Simulation summary

| formula | space group | system | functional | remark | result |
|---|---|---|---|---|---|
| rhombohedral TlLuPI | R3m | -3.6% isotropic strain within the (0001) plane | PET-OMat-S+D3(BJ) (machine-learned potential) | - | E(ε) − E(0) 21.68 meV/atom; mean in-plane normal stress in the tension-positive convention -3.256 GPa |
| tetragonal Pd₂LaGe₂ | I4/mmm | - | optB88-vdW | - | density of electronic states g(E) within roughly 0.2 eV on either side of the Fermi level 0.547 states/eV per atom |
| CaLa2S4 | I-42d | -2% biaxial strain in the (001) plane | SevenNet-0 (machine-learned potential) | - | E(ε) − E(0) 7.671 meV/atom; mean in-plane normal stress in the tension-positive convention -2.744 GPa |
| orthorhombic Al₃As₂Sb | Imm2 | - | rev-vdW-DF2 | - | mean atomic volume 25.6 Å³ per atom |
| monoclinic Sn₃Pb₃S₅Se | Cm | - | PBE0 | - | computed Eg^dir 0.664 eV |
| tetragonal Cu₂CdO₃ | I4̄m2 | - | PBEsol | - | total magnetic moment per atom 0.31 μ_B/atom |
| tetragonal WAlGaO₆ | P4̄2₁m | +1% isotropic strain within the (001) plane | PBE | - | computed Eg^dir 1.426 eV |
| trigonal Hg₆S₂Se₃Te | P3m1 | lattice fixed to that of Cd₆S₂Se₃Te | PBE0+D3(BJ) | - | computed band gap Eg 0.00 eV |
| orthorhombic Nb₄CN₃ | Pmm2 | - | PET-MAD-S 1.6 (machine-learned potential) | - | incompressibility 268 GPa |
| trigonal SnZrTe₄ | P3̄m1 | +1% isotropic strain within the (0001) plane | r²SCAN+D3(BJ) | - | density of electronic states g(E) within roughly 0.2 eV on either side of the Fermi level 0.235 states/eV per atom; E(ε) − E(0) 1.527 meV/atom; mean in-plane normal stress in the tension-positive convention 0.797 GPa |
| In3Bi | Fm-3m | on the lattice of Li3Bi | PBEsol | without LO-TO splitting | highest-frequency Γ mode without LO–TO splitting 180 cm^-1 |
| trigonal HgCdSTe | P3m1 | - | PBEsol | - | mean atomic volume 29.7 Å³ per atom |